First-principles data

Compound	Symmetry	System	Method	Remark	Result
amorphous 5:1:6 indium-gallium-zinc oxide	-	O atom (neighbours Ga at 1.86 Å (which has 3 O), Zn at 1.88 Å (3 O), Zn at 2.01 Å (4 O), In at 2.60 Å (6 O); 2.75 Å from the defect) at an O vacancy (charge +1; the missing O was bonded to 1 In, 1 Ga and 1 Zn; nearest metals Zn at 1.7 Å, Ga at 1.9 Å, In at 2.7 Å, Zn at 3.3 Å and Zn at 3.3 Å)	r²SCAN	a learned potential made the glass; it may ionize in a larger cell; this form is never the stable one in HSE06	s-orbital spin population in the atom's PAW sphere 0.004 electrons; n_p↑ − n_p↓ within the atomic PAW sphere 0.047 electrons
hexagonal LaRu3Si2	P6/mmm, #191	r2SCAN-relaxed structure	r²SCAN with spin–orbit coupling + Boltzmann transport with a constant mean free path	not checked against measurements	Δρ_⊥/ρ_0 (orbital, averaged over three axes, Bλ = 100 T·nm) 0.99 %; Δρ_⊥/ρ_0 (orbital, averaged over three axes, Bλ = 1000 T·nm) 40 %; longitudinal orbital magnetoresistance Δρ/ρ at Bℓ = 100 T nm, averaged over three axes 0.20 %; longitudinal orbital magnetoresistance Δρ/ρ at Bℓ = 1000 T nm, averaged over three axes 8.0 %
bare Mo(110)	-	reaction HfCp(OMe)3 → Hf(OMe)3* + C5H5* (HfCp(OMe)3 = (cyclopentadienyl)trimethoxohafnium), 1.12 nm² cell	rev-vdW-DF2//r²SCAN+rVV10	r2SCAN+rVV10 missed its lab check on barriers; from a constrained structure, not a true saddle	barrier height measured from the adsorbed state 0.95 eV; transition-state energy relative to the separated reactants -1.95 eV
Si	Fd-3m	recoiling Si atom, bonded to 4 Si, 144-atom cell at 0 K, kicked along [-1 -0.52 -0.09], 43° from pointing at a bonded neighbour, on a line that passes 1.2 Å from the Si atom 3.7 Å ahead	r²SCAN molecular dynamics	-	maximum kinetic energy of any atom other than the PKA at a recoil energy of 20.6 eV 5.3 eV; maximum kinetic energy of any atom other than the PKA at a recoil energy of 24.8 eV 8.4 eV; maximum kinetic energy of any atom other than the PKA at a recoil energy of 29.7 eV 12.3 eV; maximum kinetic energy of any atom other than the PKA at a recoil energy of 32.6 eV 14.7 eV; maximum kinetic energy of any atom other than the PKA at a recoil energy of 35.7 eV 17.3 eV
gaseous RuCl2(NH2)⁺	-	triplet, cation of: amidodichlororuthenium	ωB97X-D3(BJ)	-	Hirshfeld charge on Ru 0.77 e; Hirshfeld net atomic charge on each chlorine 0.01 e; amido ligand charge (Hirshfeld) 0.21 e; unpaired spin population on ruthenium from Hirshfeld analysis 1.69; Hirshfeld spin on each Cl 0.20; Hirshfeld-integrated spin density on the amide (NH2) ligand -0.10
gas-phase reaction As(NMe2)2 → As(NMe2) + NMe2	-	-	a collision-limit estimate on PBE0-D3(BJ)	not checked against measurements; a ground state's spin is unsure	log10 of an upper bound on the high-pressure rate constant in s⁻¹ at 200 °C -6.5; log10 of an upper bound on the high-pressure rate constant in s⁻¹ at 300 °C -2.1; log10 of an upper bound on the high-pressure rate constant in s⁻¹ at 400 °C 1.0
wurtzite BeO with 50% Zn on the cation sublattice	-	fully relaxed Be24Zn24O48 supercell, one special quasi-random structure	HSE	not checked against measurements	longitudinal sound velocity v_33^D 7.94 km/s
F at the Mo/TiN coincidence phase boundary, (110) plane of Mo against the N-terminated (111) plane of TiN	-	Γ = 1/0.98 atoms/nm², 14:13 interface supercell, twisted by 0.8°, TiN lattice strained 0.2% and -2.7%	r²SCAN	this method missed its lab check; an idealized interface, with no sites tried inside the TiN; the fracture surfaces are metastable	free-surface minus interface segregation energy per solute atom (Rice-Wang, negative = embrittling), with the solute on the Mo fracture surface -3.44 eV; ΔW_sep (solute on the Mo fracture surface) -0.56 J/m^2